First-principles data

[transition-state theory on RPBE//r2SCAN+rVV10] α-cristobalite SiO2(101) with 4.9 single silanols per nm², etch step (*O)SiF3 + CF4(g) → *OCF3 + SiF4(g) (CF4 breaking the last Si-O back bond; once the site has reacted with 2 HF), 1.63 nm² cell (remark: r2SCAN+rVV10 missed its lab check on barriers): log10 of the rate of crossing the barrier in s⁻¹ (from the gas at 1 Torr, per free site, 25 °C) = -66.9, log10 of the rate of crossing the barrier in s⁻¹ (from the gas at 1 Torr, per free site, 250 °C) = -38.1, log10 of the rate of crossing the barrier in s⁻¹ (from the gas at 1 Torr, per free site, 600 °C) = -22.6
[transition-state theory on r2SCAN+rVV10] Si(110) with a single hydrogen atom chemisorbed on each first-layer silicon atom, etch step (*Si)(*SiH)2SiH + H2O(g) → (*SiH)2SiH(OH) + *SiH (H2O breaking the Si-Si back bond), simulation cell of 1.25 nm² (remark: this method missed its lab check on barriers): log10 of the rate of crossing the barrier in s⁻¹ (from the gas at 1 Torr, per free site, 25 °C) = -20.6, log10 of the rate of crossing the barrier in s⁻¹ (from the gas at 1 Torr, per free site, 250 °C) = -10.7, log10 of the rate of crossing the barrier in s⁻¹ (from the gas at 1 Torr, per free site, 600 °C) = -5.3, log10 of the rate constant of crossing the barrier in s⁻¹ (from the adsorbed state, 25 °C) = -14.6